TlInCdGeSe$_4$ in I222 by r2SCAN → cell volume per atom 28 Å³ per atom
HgInSbSe in R3m by r2SCAN → cell volume per atom 33 Å³ per atom
Cd2Hg3S2Se3 in Cm, -2.4% biaxial strain in the (100) plane by N12 → cell volume per atom 27 Å³ per atom
CrCo2 in Cmcm by r2SCAN → cell volume per atom 10 Å³ per atom
ordered Mg$_{0.2}$Hg$_{0.8}$S in P3m1 by HSE06 → theoretical E$_g$ (direct) 0.756 eV
YZn$_2$Ga$_2$ in I4/mmm by PBEsol → formation energy per atom -0.5 eV atom⁻¹
Sr$_2$FeCuP$_2$ in P$\bar{6}$m2 by r2SCAN (remark: not the ground state) → cell volume per atom 21 Å³ per atom
Li$_2$MnCl$_4$ in I$\bar{4}$2m, (001)-plane biaxial strain: +1.6% by WC → largest on-site spin moment 4.281 μB